Q: What does DFT (PBEsol) give for the (1 1 0) face of N5 Sc6 (C2/m) (9.1 Å thick film)?
A: The surface energy σ is 2.20 J/m².

Q: What does DFT (PBEsol) give for sulfur at the iodine position (S_I) (2-fold site) in a sheet of I2 Pd1 Te1 (S doping level: 6.25%)?
A: The mean density of states in a window of roughly ±0.4 eV centred on EF is 0.355 states/eV per atom.

Task: estimate the r2SCAN meta-GGA result for Ni6Pd2Sn3Sb (Pmm2).
Answer: ρ 8.983 g/cm3, mean NN distance 2.552 angstrom, lattice parameter a 4.332 angstrom, lattice constant b 5.074 angstrom, c-axis lattice parameter 8.770 angstrom and Pd–neighbour distance averaged over the 6 closest atoms 2.611 angstrom

Q: What does r2SCAN+D4 give for the (0 1 0) face of Cd5 S1 Te4 (Cm) (4.5 Å thick film)?
A: The E_vac − E_VBM is 5.73 eV.

Task: estimate the r2SCAN meta-GGA result for neutral interstitial hydrogen (Hᵢ) in As1 In1 (P4₂/mnm) (32 atoms/cell).
Answer: maximum change in position of a host atom 0.537 angstrom

Q: What does r2SCAN meta-GGA give for the (100) surface of BaCaPt (P4/nmm) (9.4 Å film)?
A: The mean density of states in a window of roughly ±0.2 eV centred on EF is 0.491 states/eV per atom.

Task: estimate the SOGGA result for a neutral Ir vacancy in Mo3Ir2Cu3 (R32) (32-atom cell).
Answer: mean density of states in a window of roughly ±0.4 eV centred on EF 0.736 states/eV per atom

Task: estimate the GFN1-xTB (tight binding) result for a neutral native selenium interstitial (Seᵢ) in Mo1 Nb3 S7 Se1 (R3m) (36 atoms/cell).
Answer: mean density of states in a window of roughly ±0.4 eV centred on EF 0.782 states/eV per atom